Computed values

PET-OMAD-S (machine-learned potential) gives AlCu(110) in No. 123 (7.9 Å thin film) a γ_surf of 1.3 J m⁻². HSE06@PBE predicts that Zn₂PI(112̄0) in No. 160 (4.0 Å thin film) has a theoretical electronic band gap of 3.5 eV. LDA predicts that cubic calcium fluoride(311) (9.7 Å thin film) has a mean NN distance of 2.177 angstrom, a slab thickness between the outermost nuclei of 8.713 angstrom and a minimum nearest-neighbour distance of 2.073 angstrom. LDA gives a (110) film of Si2N2O (about 9 Å thick, with P for the outermost N) an electron affinity of 4.1 eV. LDA predicts that a neutral N vacancy (next to 1 Al and 4 Sc) in ScAl2N3 in P-3m1 (36-atom cell, from the pure elements) (remark: doubtful: it includes the strain energy of another functional's geometry) has an energy of formation of 4.7 eV. PBEsol gives the (010) surface of SnGeSeTe in R3m (4.2 Å film) a γ_surf of 0.3 J m⁻². PBE predicts that WC-type tantalum nitride(112̄0) (4.4 Å thin film) has a γ_surf of 3.2 J m⁻². PBE predicts that a copper dopant on a zinc site in ordered Mg₀.₂₅Zn₀.₇₅O in No. 215 (1 out of 12) has a net magnetic moment of the simulation cell (spin only) of 1 Bohr magnetons and a highest spin magnetic moment among all atomic sites of 0.574 Bohr magnetons.